First-principles data

At the the study of doping limits (r2SCAN, against HSE06's band edges) level, orthorhombic Sr₂La₂O₅ (space group Cmce, No. 64) shows an n-type doping limit below the conduction band minimum of 0.73 eV and a p-type doping limit above the VBM of 1.42 eV. According to the study of doping limits (r2SCAN+rVV10, against HSE06's band edges), orthorhombic BiInSeS₂ (space group Pnma, No. 62) has an n-type doping limit below the conduction band minimum of -0.10 eV. According to the study of doping limits (r2SCAN, against HSE06's band edges), tetragonal Li₂HgSiTe₄ (space group I4̄2m, No. 121) has an n-type doping limit below the conduction band minimum of 0.396 eV and a p-type doping limit above the VBM of 0.75 eV. At the the study of doping limits (r2SCAN, against HSE06's band edges) level, orthorhombic Mg₂CdS₃ (space group Fdd2, No. 43) shows an n-type doping limit below the conduction band minimum of -0.23 eV and a p-type doping limit above the VBM of 0.39 eV. According to the study of doping limits (r2SCAN, against HSE06's band edges), monoclinic Cu₂ZnGeTe₂S₂ (space group C2, No. 5) has an n-type doping limit below the conduction band minimum of 0.63 eV and a p-type doping limit above the VBM of -0.07 eV. At the the study of doping limits (r2SCAN+rVV10, against HSE06's band edges) level, orthorhombic CuAlTeS (space group I2₁2₁2₁, No. 24) shows an n-type doping limit below the conduction band minimum of 0.88 eV. At the the study of doping limits (r2SCAN, against HSE06's band edges) level, rhombohedral Zn₂GeO₄ shows an n-type doping limit below the conduction band minimum of -0.85 eV and a p-type doping limit above the VBM of 1.37 eV. According to the study of doping limits (r2SCAN, against HSE06's band edges), triclinic Cu₂WO₄ (space group P1̄, No. 2) has an n-type doping limit below the conduction band minimum of 1.07 eV, a p-type doping limit above the VBM of 0.05 eV and a lower of the n-type and p-type doping limits of 0.05 eV. According to the study of doping limits (r2SCAN, against HSE06's band edges), hexagonal Zr₂N₂Se (space group P6₃/mmc, No. 194) has an n-type doping limit below the conduction band minimum of -1.42 eV and a p-type doping limit above the VBM of -0.06 eV. According to the study of doping limits (r2SCAN, against HSE06's band edges), chalcopyrite ZnSiP2 (space group I-42d) has an n-type doping limit below the conduction band minimum of -0.07 eV, a p-type doping limit above the VBM of -0.08 eV and a lower of the n-type and p-type doping limits of -0.08 eV. At the the study of doping limits (r2SCAN, against HSE06's band edges) level, chalcopyrite ZnSiAs2 (space group I-42d) shows an n-type doping limit below the conduction band minimum of 0.44 eV, a p-type doping limit above the VBM of -0.37 eV and a lower of the n-type and p-type doping limits of -0.37 eV. At the the study of doping limits (r2SCAN, against HSE06's band edges) level, monoclinic B₄C (space group Cm, No. 8) shows an n-type doping limit below the conduction band minimum of 2.33 eV and a p-type doping limit above the VBM of -0.58 eV. At the the study of doping limits (r2SCAN, against HSE06's band edges) level, triclinic Cu₄Mo₅O₁₇ (space group P1̄, No. 2) shows an n-type doping limit below the conduction band minimum of 0.69 eV. At the the study of doping limits (r2SCAN+rVV10, against HSE06's band edges) level, Cd4Te3Se (space group I-42m) shows an n-type doping limit below the conduction band minimum of -0.457 eV and a p-type doping limit above the VBM of -0.21 eV. According to the study of doping limits (r2SCAN, against HSE06's band edges), Ba6ThO8 (space group Fm-3m) has an n-type doping limit below the conduction band minimum of -0.18 eV and a p-type doping limit above the VBM of 1.34 eV. According to the study of doping limits (r2SCAN, against HSE06's band edges), tetragonal Ag₂ZnSiSe₄ (space group I4̄, No. 82) has an n-type doping limit below the conduction band minimum of 0.729 eV and a p-type doping limit above the VBM of 0.24 eV.